Task: estimate the r2SCAN+rVV10 result for a free-standing ZrO2 slab (parent phase: monoclinic P21/c, orientation: (010), cation layers: 6) (HCl uptake: 2 per 27 Å² per face) (remark: the same calculation in HSE06 missed its lab check; sensitive to the arrangement of H; the k-mesh can miss a band edge).
Answer: ionisation energy (from the bulk band edge, mean of both faces) 8.53 eV

Task: estimate the one-shot HSE06 on r2SCAN+rVV10 orbitals and geometries result for a free-standing Hf0.5Zr0.5O2 slab (parent phase: monoclinic P21/c, orientation: (111), cation layers: 5) (Hf planes alternating with Zr planes, H2O coverage: 5 per 49 Å² cell on each face) (remark: not checked against measurements; some molecules are loosely bound and turn easily; sensitive to the arrangement of H; the k-mesh can miss a band edge).
Answer: ionisation energy (face with the higher vacuum level) 6.22 eV, ionisation energy (face with the lower vacuum level) 6.14 eV, electron affinity (face with the higher vacuum level) 0.63 eV, electron affinity (face with the lower vacuum level) 0.55 eV and calculated band gap (counting any surface states) 5.59 eV

Task: estimate the one-shot HSE06 on r2SCAN+rVV10 orbitals and geometries result for a free-standing (101) film of 8 cation layers cut from polar orthorhombic (Pca21) HfO2 (polar axis c, at -3% biaxial strain, with 1 × (OH⁻ added on the positive face and H⁺ added on the negative face) per 34 Å² cell) (remark: this method missed its lab check; sensitive to the arrangement of H; the k-mesh can miss a band edge).
Answer: ionisation energy (from the bulk band edge, polarization's positive face) 7.19 eV and ionisation energy (from the bulk band edge, polarization's negative face) 7.11 eV